Compound & System & Method & Remark & Local s spin magnetization inside the PAW sphere [electrons] & Spin-up minus spin-down p occupancy of the atom's PAW sphere [electrons] \\
\hline
low-density a-InGaZnO₄ model with ρ = 5.24 g·cm⁻³ & O atom (neighbours Ga at 1.86 Å (which has 4 O), In at 2.08 Å (4 O), In at 2.12 Å (5 O); 2.5 Å from the defect) at an O vacancy (charge +1; the missing O was bonded to 1 In and 2 Zn; nearest metals Zn at 2.0 Å, In at 2.2 Å, Zn at 2.9 Å, Ga at 3.1 Å and Ga at 3.3 Å) & LAK on r2SCAN geometries & a learned potential made the glass; it may ionize in a larger cell; this form is never the stable one in HSE06 & 0.012 & 0.034 \\